DFT results

With r2SCAN+rVV10 with HSE06 band edges, we obtain for mullite-type Bi<sub>2</sub>Al<sub>4</sub>O<sub>9</sub>(001) on a cubic C(100) substrate a VBO (Bi<sub>2</sub>Al<sub>4</sub>O<sub>9</sub> relative to C) of -0.473 eV and a CBO (Bi<sub>2</sub>Al<sub>4</sub>O<sub>9</sub> relative to C) of -1.92 eV. With r2SCAN+rVV10 with HSE06 band edges, we obtain for cubic Cu<sub>3</sub>NbS<sub>4</sub>(100) on an orthorhombic Bi<sub>2</sub>TeO<sub>6</sub>(010) substrate a VBO (Cu<sub>3</sub>NbS<sub>4</sub> relative to Bi<sub>2</sub>TeO<sub>6</sub>) of 1.31 eV and a CBO (Cu<sub>3</sub>NbS<sub>4</sub> relative to Bi<sub>2</sub>TeO<sub>6</sub>) of 0.922 eV. With r2SCAN meta-GGA, we obtain for YMgPt (#189) a ΔH<sub>f</sub> of -1.01 eV atom⁻¹. With r2SCAN+rVV10 with HSE06 band edges, we obtain for P42/mnm ZnF2(100) on Ia-3 La2O3(110) a VBO (ZnF<sub>2</sub> relative to La<sub>2</sub>O<sub>3</sub>) of -2.91 eV and a CBO (ZnF<sub>2</sub> relative to La<sub>2</sub>O<sub>3</sub>) of -1.67 eV. Calculations on P-3m1 CaMg2Sb2(10-11) on P63mc InN(10-10) with r2SCAN+rVV10 with HSE06 band edges yield a VBO (CaMg<sub>2</sub>Sb<sub>2</sub> relative to InN) of 1.23 eV and a CBO (CaMg<sub>2</sub>Sb<sub>2</sub> relative to InN) of 1.72 eV. With r2SCAN meta-GGA, we obtain for Ti<sub>3</sub>TaN (#221) an average volume per atom of 14.4 A^3/atom. Calculations on a film of orthorhombic GeS(001) on tetragonal CuBSe<sub>2</sub>(101) with r2SCAN+rVV10 yield an interface separation energy of 0.510 J/m², a shortest film–substrate distance of 2.23 angstrom and an interface dipole potential step ΔV of -0.0103 eV. Calculations on scandium orthoaluminate perovskite (#62) (partner: Ni(111)) with r2SCAN meta-GGA yield a work of adhesion W<sub>ad</sub> on Ni(111) (r2SCAN) of 0.89 J/m², a r2SCAN wetting ratio with Ni(111) of 0.21 and an interfacial energy with Ni(111) (r2SCAN) of 3.25 J/m². Calculations on the interface of In<sub>0.375</sub>Ga<sub>0.625</sub>As with In<sub>0.625</sub>Al<sub>0.375</sub>P grown on In<sub>0.25</sub>Ga<sub>0.75</sub>As(001) with HSE06 + SOC yield a VBO (In<sub>0.375</sub>Ga<sub>0.625</sub>As relative to In<sub>0.625</sub>Al<sub>0.375</sub>P) of 0.680 eV and a theoretical energy gap of In<sub>0.375</sub>Ga<sub>0.625</sub>As of 0.770 eV. Calculations on cubic SrTiO<sub>3</sub>(110) on a cubic GaAs(110) substrate with r2SCAN+rVV10 with HSE06 band edges yield a VBO (SrTiO<sub>3</sub> relative to GaAs) of -3.25 eV and a CBO (SrTiO<sub>3</sub> relative to GaAs) of -1.22 eV. Measurements on the interface of SrTiO3 with GaAs find a valence band offset of 2.5 eV (GaAs's edge is the higher) and a conduction band offset of 0.6 eV (in size, (001) face, SrTiO3 on GaAs(001), photoemission). With HSE06 + SOC, we obtain for the interface of In<sub>0.375</sub>Ga<sub>0.625</sub>As with Al<sub>0.5</sub>Ga<sub>0.5</sub>As grown on GaAs(001) a CBO (Al<sub>0.5</sub>Ga<sub>0.5</sub>As relative to In<sub>0.375</sub>Ga<sub>0.625</sub>As) of 0.696 eV, a VBO (In<sub>0.375</sub>Ga<sub>0.625</sub>As relative to Al<sub>0.5</sub>Ga<sub>0.5</sub>As) of 0.438 eV, a theoretical energy gap of In<sub>0.375</sub>Ga<sub>0.625</sub>As of 0.823 eV and a theoretical energy gap of Al<sub>0.5</sub>Ga<sub>0.5</sub>As of 1.96 eV. With r2SCAN+rVV10, we obtain for a film of B1 MgO(100) on 2H delafossite AgAlO<sub>2</sub>(10-10) an interface separation energy of 0.776 J/m², a shortest film–substrate distance of 2.19 angstrom and an interface dipole potential step ΔV of -0.126 eV.